First-principles data

trigonal GeHfMo (space group P31m), zirconium dopant on a hafnium site (Zr_Hf), 1 in 9; DFT (PBEsol); electronic density of states near the Fermi level (within about 0.4 eV): 0.877 states/eV per atom
trigonal CoGe4Ni6 (space group P3m1), neutral germanium interstitial (Ge_i), 33-atom cell; hybrid DFT (HSE06) (remark: doubtful: the average over energy may be far from the value at the Fermi level itself, and can even change the other way); electronic density of states near the Fermi level (within about 0.4 eV): 0.360 states/eV per atom
Ti4AuGaC2 (space group P-6m2), Ge substituting for Ga, 1 in 4; DFT (r2SCAN); electronic density of states near the Fermi level (within about 0.4 eV): 0.529 states/eV per atom
Fe5Co2Ni (space group R3m), Mn substituting for Fe (site 2 of 5), 1 in 20; DFT (r2SCAN); electronic density of states near the Fermi level (within about 0.4 eV): 0.645 states/eV per atom; spin polarisation in the vicinity of the Fermi level: -55.58 %; net μ_spin per cell: 75.23 Bohr magnetons; maximum local spin moment: 3.587 Bohr magnetons
C15 NbCo2 (space group Fd-3m); BEEF-vdW; electronic density of states near the Fermi level (within about 0.4 eV): 1.618 states/eV per atom
monoclinic Au2Bi2InSb (space group Cm); HSEsol; electronic density of states near the Fermi level (within about 0.4 eV): 0.332 states/eV per atom
2H-NbS2, rhodium dopant on a niobium site (Rh_Nb), 1 in 8; MS-B86bl; electronic density of states near the Fermi level (within about 0.4 eV): 0.419 states/eV per atom
layered perovskite O4Sr2V, cerium dopant on a strontium site (Ce_Sr), 1 in 10; DFT (PBEsol); electronic density of states near the Fermi level (within about 0.4 eV): 0.491 states/eV per atom; spin polarisation in the vicinity of the Fermi level: 64.89 %; net μ_spin per cell: 6.24 Bohr magnetons; maximum local spin moment: 0.868 Bohr magnetons